Simulation summary

## Cu2Ge4SiSe7 (Imm2)
r2SCAN results
DOS effective mass of electrons m_de: 0.80 m₀
effective electron mass m_n* in the direction of lowest mass: 0.17 m₀
electron effective mass in the heaviest direction: 2.33 m₀
interband spacing to the next-higher band at the electron band edge: 1.30 eV
hole density-of-states effective mass: 0.97 m₀
smallest principal effective mass of holes: 0.40 m₀

## CsSnCl₃ (R3̄c)
r²SCAN+rVV10 results
DOS effective mass of electrons m_de: 0.39 m₀
effective electron mass m_n* in the direction of lowest mass: 0.29 m₀
electron effective mass in the heaviest direction: 0.48 m₀
interband spacing to the next-higher band at the electron band edge: 0.11 eV
hole density-of-states effective mass: 0.12 m₀
smallest principal effective mass of holes: 0.12 m₀

## TlSbS₂ (R3)
r²SCAN+rVV10 results
DOS effective mass of electrons m_de: 0.62 m₀
effective electron mass m_n* in the direction of lowest mass: 0.51 m₀
electron effective mass in the heaviest direction: 0.57 m₀
interband spacing to the next-higher band at the electron band edge: 0.14 eV
hole density-of-states effective mass: 0.62 m₀
smallest principal effective mass of holes: 0.57 m₀

## Ba₂Mn₂OSe₂F₂ (I4/mmm)
r2SCAN results
DOS effective mass of electrons m_de: 1.17 m₀
effective electron mass m_n* in the direction of lowest mass: 0.73 m₀
electron effective mass in the heaviest direction: 8.54 m₀
interband spacing to the next-higher band at the electron band edge: 0.07 eV
hole density-of-states effective mass: 5.77 m₀
smallest principal effective mass of holes: 1.68 m₀

## PbV2O6 (P-31m)
r2SCAN results
DOS effective mass of electrons m_de: 7.64 m₀
effective electron mass m_n* in the direction of lowest mass: 1.36 m₀
interband spacing to the next-higher band at the electron band edge: 0.81 eV
hole density-of-states effective mass: 0.62 m₀
smallest principal effective mass of holes: 0.58 m₀
maximum eigenvalue of the hole effective-mass tensor: 0.65 m₀

## half-Heusler ZrRhBi
r²SCAN+D4 results
DOS effective mass of electrons m_de: 3.66 m₀
minimum interband spacing to the next-higher band over near-edge electron states: 0.37 eV
effective electron mass m_n* in the direction of lowest mass: 1.31 m₀
electron effective mass in the heaviest direction: 1.31 m₀
interband spacing to the next-higher band at the electron band edge: 0.37 eV
hole density-of-states effective mass: 1.59 m₀

## CuPt-type In₀.₅Al₀.₅P
r²SCAN+rVV10 results
DOS effective mass of electrons m_de: 0.83 m₀
effective electron mass m_n* in the direction of lowest mass: 0.29 m₀
electron effective mass in the heaviest direction: 0.39 m₀
interband spacing to the next-higher band at the electron band edge: 0.60 eV
hole density-of-states effective mass: 1.19 m₀
smallest principal effective mass of holes: 0.34 m₀

## Sr2HfSnO6 (P21/c)
r2SCAN results
DOS effective mass of electrons m_de: 0.42 m₀
effective electron mass m_n* in the direction of lowest mass: 0.34 m₀
electron effective mass in the heaviest direction: 0.51 m₀
interband spacing to the next-higher band at the electron band edge: 1.45 eV
hole density-of-states effective mass: 6.00 m₀
smallest principal effective mass of holes: 2.54 m₀

## PbHfO₃ (R3c)
r2SCAN results
DOS effective mass of electrons m_de: 0.82 m₀
effective electron mass m_n* in the direction of lowest mass: 0.38 m₀
electron effective mass in the heaviest direction: 0.39 m₀
interband spacing to the next-higher band at the electron band edge: 1.40 eV
hole density-of-states effective mass: 2.68 m₀
smallest principal effective mass of holes: 1.04 m₀

## rock salt CaSe (Fm3̄m)
r2SCAN results
DOS effective mass of electrons m_de: 1.036 m₀
effective electron mass m_n* in the direction of lowest mass: 0.409 m₀
electron effective mass in the heaviest direction: 0.409 m₀
interband spacing to the next-higher band at the electron band edge: 3.06 eV
hole density-of-states effective mass: 1.497 m₀
smallest principal effective mass of holes: 0.773 m₀

## hexagonal LiCdBO₃
r2SCAN results
DOS effective mass of electrons m_de: 0.49 m₀
effective electron mass m_n* in the direction of lowest mass: 0.42 m₀
electron effective mass in the heaviest direction: 0.55 m₀
interband spacing to the next-higher band at the electron band edge: 2.45 eV
hole density-of-states effective mass: 2.11 m₀
smallest principal effective mass of holes: 2.02 m₀

## BaZnInP2 (R-3m)
r2SCAN results
DOS effective mass of electrons m_de: 0.464 m₀
effective electron mass m_n* in the direction of lowest mass: 0.172 m₀
electron effective mass in the heaviest direction: 4.224 m₀
interband spacing to the next-higher band at the electron band edge: 0.64 eV
hole density-of-states effective mass: 0.322 m₀
smallest principal effective mass of holes: 0.135 m₀

## reidite-type HfSiO₄
r2SCAN results
DOS effective mass of electrons m_de: 16.27 m₀
effective electron mass m_n* in the direction of lowest mass: 4.06 m₀
electron effective mass in the heaviest direction: 14.56 m₀
interband spacing to the next-higher band at the electron band edge: 0.24 eV
hole density-of-states effective mass: 6.02 m₀
smallest principal effective mass of holes: 1.67 m₀

## ScOBr (Pmmn)
r2SCAN results
DOS effective mass of electrons m_de: 3.48 m₀
effective electron mass m_n* in the direction of lowest mass: 0.80 m₀
interband spacing to the next-higher band at the electron band edge: 0.36 eV
hole density-of-states effective mass: 5.23 m₀
smallest principal effective mass of holes: 0.73 m₀
vertical energy spacing from the valence band edge to the next band below: 0.13 eV

## Sc₂CI₂ (P3̄m1)
r²SCAN+rVV10 results
DOS effective mass of electrons m_de: 2.40 m₀
effective electron mass m_n* in the direction of lowest mass: 0.42 m₀
electron effective mass in the heaviest direction: 5.40 m₀
interband spacing to the next-higher band at the electron band edge: 2.92 eV
hole density-of-states effective mass: 1.05 m₀
smallest principal effective mass of holes: 0.35 m₀

## Ga2Te5 (I4/m)
r²SCAN+rVV10 results
DOS effective mass of electrons m_de: 0.57 m₀
effective electron mass m_n* in the direction of lowest mass: 0.17 m₀
electron effective mass in the heaviest direction: 0.26 m₀
interband spacing to the next-higher band at the electron band edge: 0.88 eV
hole density-of-states effective mass: 2.45 m₀
smallest principal effective mass of holes: 0.35 m₀

## pyrochlore Mn₂In₂O₇
r²SCAN+U results
DOS effective mass of electrons m_de: 0.25 m₀
minimum interband spacing to the next-higher band over near-edge electron states: 1.03 eV
effective electron mass m_n* in the direction of lowest mass: 0.40 m₀
electron effective mass in the heaviest direction: 0.40 m₀
interband spacing to the next-higher band at the electron band edge: 1.10 eV
hole density-of-states effective mass: 14.25 m₀

## wurtzite ZnO (P63mc)
r2SCAN results
DOS effective mass of electrons m_de: 0.20 m₀
effective electron mass m_n* in the direction of lowest mass: 0.20 m₀
electron effective mass in the heaviest direction: 0.21 m₀
interband spacing to the next-higher band at the electron band edge: 4.65 eV
hole density-of-states effective mass: 2.95 m₀
smallest principal effective mass of holes: 1.63 m₀
observed: electron mass = 0.27 m_e (wurtzite), hole mass = 0.59 m_e (wurtzite, single value)

## CaZn2O3 (Cmc21)
r2SCAN results
DOS effective mass of electrons m_de: 0.339 m₀
effective electron mass m_n* in the direction of lowest mass: 0.34 m₀
electron effective mass in the heaviest direction: 0.351 m₀
interband spacing to the next-higher band at the electron band edge: 3.20 eV
hole density-of-states effective mass: 2.872 m₀
smallest principal effective mass of holes: 1.373 m₀

## 1T-HfSe₂
r²SCAN+D4 results
DOS effective mass of electrons m_de: 1.86 m₀
minimum interband spacing to the next-higher band over near-edge electron states: 2.51 eV
effective electron mass m_n* in the direction of lowest mass: 0.39 m₀
electron effective mass in the heaviest direction: 1.92 m₀
interband spacing to the next-higher band at the electron band edge: 2.74 eV
hole density-of-states effective mass: 1.10 m₀

## CdSiP₂ chalcopyrite
r²SCAN+rVV10 results
DOS effective mass of electrons m_de: 0.37 m₀
effective electron mass m_n* in the direction of lowest mass: 0.29 m₀
electron effective mass in the heaviest direction: 0.63 m₀
interband spacing to the next-higher band at the electron band edge: 0.68 eV
hole density-of-states effective mass: 0.43 m₀
smallest principal effective mass of holes: 0.32 m₀
observed: hole mass = 0.7 m_e (chalcopyrite)

## PbInBr₃ (R3c)
r2SCAN results
DOS effective mass of electrons m_de: 3.155 m₀
effective electron mass m_n* in the direction of lowest mass: 0.822 m₀
electron effective mass in the heaviest direction: 1.259 m₀
interband spacing to the next-higher band at the electron band edge: 0.13 eV
hole density-of-states effective mass: 2.512 m₀
smallest principal effective mass of holes: 1.669 m₀

## YSc₂Se₃Cl₃ (Pmmn)
r²SCAN+rVV10 results
DOS effective mass of electrons m_de: 3.77 m₀
effective electron mass m_n* in the direction of lowest mass: 1.33 m₀
electron effective mass in the heaviest direction: 3.19 m₀
interband spacing to the next-higher band at the electron band edge: 0.02 eV
hole density-of-states effective mass: 1.48 m₀
smallest principal effective mass of holes: 0.32 m₀

## NaCdP (Pnma)
r2SCAN results
DOS effective mass of electrons m_de: 0.08 m₀
effective electron mass m_n* in the direction of lowest mass: 0.08 m₀
electron effective mass in the heaviest direction: 0.10 m₀
interband spacing to the next-higher band at the electron band edge: 0.47 eV
hole density-of-states effective mass: 1.19 m₀
smallest principal effective mass of holes: 0.45 m₀

## kesterite-type Cu₂ZnGeS₄
r2SCAN results
DOS effective mass of electrons m_de: 0.20 m₀
effective electron mass m_n* in the direction of lowest mass: 0.21 m₀
electron effective mass in the heaviest direction: 0.22 m₀
interband spacing to the next-higher band at the electron band edge: 1.20 eV
hole density-of-states effective mass: 1.15 m₀
smallest principal effective mass of holes: 0.80 m₀

## gamma-Pb₃V₂O₈
r²SCAN+rVV10 results
DOS effective mass of electrons m_de: 11.40 m₀
effective electron mass m_n* in the direction of lowest mass: 4.96 m₀
electron effective mass in the heaviest direction: 5.09 m₀
interband spacing to the next-higher band at the electron band edge: 0.00 eV
hole density-of-states effective mass: 6.85 m₀
smallest principal effective mass of holes: 1.45 m₀

## HfSeS₂ (Pm)
r²SCAN+D4 results
DOS effective mass of electrons m_de: 1.13 m₀
minimum interband spacing to the next-higher band over near-edge electron states: 0.78 eV
effective electron mass m_n* in the direction of lowest mass: 0.10 m₀
electron effective mass in the heaviest direction: 10.03 m₀
interband spacing to the next-higher band at the electron band edge: 0.89 eV
hole density-of-states effective mass: 3.94 m₀

## Bi2S2AtI (Pmm2)
r²SCAN+rVV10 results
DOS effective mass of electrons m_de: 0.73 m₀
effective electron mass m_n* in the direction of lowest mass: 0.10 m₀
electron effective mass in the heaviest direction: 2.40 m₀
interband spacing to the next-higher band at the electron band edge: 0.03 eV
hole density-of-states effective mass: 2.37 m₀
smallest principal effective mass of holes: 0.28 m₀

## KCu₂TaSe₄ (Ama2)
r²SCAN+rVV10 results
DOS effective mass of electrons m_de: 2.95 m₀
effective electron mass m_n* in the direction of lowest mass: 0.77 m₀
electron effective mass in the heaviest direction: 13.78 m₀
interband spacing to the next-higher band at the electron band edge: 0.40 eV
hole density-of-states effective mass: 1.93 m₀
smallest principal effective mass of holes: 0.59 m₀

## CaGa₂O₂Se₂ (P3̄m1)
r²SCAN+rVV10 results
DOS effective mass of electrons m_de: 0.24 m₀
effective electron mass m_n* in the direction of lowest mass: 0.18 m₀
electron effective mass in the heaviest direction: 0.46 m₀
interband spacing to the next-higher band at the electron band edge: 0.90 eV
hole density-of-states effective mass: 1.68 m₀
smallest principal effective mass of holes: 0.62 m₀

## SbAs₃Te₆ (P3m1)
r2SCAN results
DOS effective mass of electrons m_de: 0.51 m₀
smallest principal electron effective mass from r2SCAN: 0.10 m₀
r2SCAN electron effective mass along the heaviest direction: 0.17 m₀
interband spacing to the next-higher band at the electron band edge: 0.43 eV
hole density-of-states effective mass: 0.83 m₀
smallest principal effective mass of holes: 0.35 m₀

## Li₄(CN₂)S (P4/mmm)
r²SCAN+rVV10 results
DOS effective mass of electrons m_de: 0.60 m₀
effective electron mass m_n* in the direction of lowest mass: 0.56 m₀
electron effective mass in the heaviest direction: 0.70 m₀
interband spacing to the next-higher band at the electron band edge: 2.66 eV
hole density-of-states effective mass: 2.51 m₀
smallest principal effective mass of holes: 0.82 m₀